We ran DFT (PBE) on a sheet of Sn2PtS4Se2 (-0.8% biaxial strain in its plane) and found that its energy relative to the unstrained cell is 1.407 meV/atom and its mean in-plane stress, positive in tension is -0.720 N/m. When I2O5 (P2_1/c) (+1.5% (010) biaxial strain) is calculated with r2SCAN meta-GGA, the longest distance from O to its first shell of neighbours is 1.971 Å and the strain normal to the (010) plane is -0.999 %. When B8N7P (Cm) (uniaxial strain ∥ [100]: -1.6%) is calculated with DFT (PBE), the volume is 6.5 Å³ per atom. We ran PBE+D3(BJ) on Al5P4As (I-4) (uniaxial strain ∥ [001]: +1.2%) and found that its energy relative to the unstrained cell is 0.769 meV/atom and its uniaxial stress, positive in tension is 1.015 GPa. We ran DFT (PBE) on VTiO3 (R3c) ((11-20) plane strained biaxially by -2.4%, remaining dimensions unchanged) and found that its calculated band gap is 0.00 eV. We ran r2SCAN meta-GGA on CuAl2 (C2/m) and found that its density of states within about 0.2 eV of the Fermi level is 0.263 states/eV per atom. We ran DFT-LDA on GaAlP2 (P-4m2) (lattice parameters set to AlGaAs2 values) (remark: without LO-TO splitting) and found that its highest zone-center phonon is 384 cm⁻¹. We ran DFT (PBE) on PtFeSr (Imma) and found that its density of states within about 0.2 eV of the Fermi level is 0.758 states/eV per atom, its spin polarisation near the Fermi level is -49.08 % and its largest spin moment on one atom is 2.655 μB.